Computed values

crystal & symmetry & case & theory & Δμ_tot of the cell upon incorporation of a single He atom [μ_B] \\
\hline
TiP-type HfAs & P63/mmc & interstitial He & r2SCAN & 0.00 \\
CsCl-type MgRh & Pm-3m & interstitial He atom & r2SCAN & 0.00 \\
In1 Pd6 Ta1 & P4/mmm & interstitial He atom & r2SCAN & 0.00 \\
Mg2 Rh1 & I4/mmm & interstitial He atom & r2SCAN & 0.00 \\
N3 Sc3 Zr1 & I-43m & interstitial He atom & r2SCAN & 0.00 \\
Al12 La2 Pd7 & P-6 & interstitial He atom & r2SCAN & 0.00 \\
Hf5 N4 & R-3m & interstitial He atom & r2SCAN & 0.00 \\
Mg3NbRh4 & Pmmm & interstitial He & r2SCAN & 0.00 \\
ThS & Fm-3m & interstitial He & r2SCAN & 0.00 \\
L12 NbRh3 & - & interstitial He atom & r2SCAN & 0.00 \\
Pd2Te & Pnma & interstitial He & r2SCAN & 0.00 \\
MgRuO4 & P2/c & interstitial He & r2SCAN & 0.00 \\